Computed values

According to rev-vdW-DF2, atomic F adsorbed on Ru/Si-terminated CsCl-type RuSi(110) precovered with 12.3 F per nm² (periodic surface cell of 0.97 square nanometres) (remark: the surface itself rearranges; the layer rearranges into a lower form than its reference; the layer has a lower arrangement that the search missed; may include a further rebuilding of the surface) has a shortest F-Si distance (adsorbate F, surface Si) of 1.66 Å and a shortest F-Ru distance (adsorbate F, surface Ru) of 2.37 Å.